Computed values

Formula; System; Method; Remark; Result
V_O with 2 added H near the a-Al2O3/a-InGaZnO4 interface; z = 1.4 Å into amorphous Al2O3, with z = 0 at interface 2; HISS; "one site in one model; the passivant doesn't stay bonded at the defect; includes a wider rearrangement of the stack; an unsure charge correction; the same calculation in HSE06 missed its lab check"; E_t − E_v (+4/+2), a-InGaZnO4 2.98 eV
an O vacancy with added N near the interface of amorphous SiO2 on amorphous InGaZnO4; 3.3 Å into the amorphous InGaZnO4 from interface 1; HSE06; "one site in one model; the glass itself may hold the carrier; includes a wider rearrangement of the stack; its depth differs with its charge; this method missed its lab check"; E_t − E_v (+1/-1), a-InGaZnO4 2.14 eV
V_O with 2 added H near the a-HfO2/a-InGaZnO4 interface; z = 0.8 Å into amorphous InGaZnO4, with z = 0 at interface 1; HSE06; "one site in one model; one charge is only metastable; the glass itself may hold the carrier; the passivant doesn't stay bonded at the defect; includes a wider rearrangement of the stack; this method missed its lab check"; E_t − E_v (+4/+2), a-InGaZnO4 2.93 eV